{"compound": "cubic Y2O3", "space_group": "Ia-3", "system": "Ge(Y)-N(O), charge -1, spin 1/2, on the Y site with 6 O at a mean 2.28 Å, about C1 symmetry, nucleus: Y with 5 O at 2.24 to 2.35 Å and 1 N at 2.30 Å, 3.64 Å from the atom with the most spin", "method": "r2SCAN on HSE06 geometries", "remark": "this charge is never the stable one; the isotropic part lacks core polarization", "⁸⁹Y isotropic hyperfine coupling constant [MHz]": -15.7, "Y-89 axial HFCC b (A∥ = a_iso + 2b) [MHz]": -1.06}